Calculated properties

CoNiAgO₄ [P2/m, monoclinic] by HSEsol → formation energy -0.90 eV/atom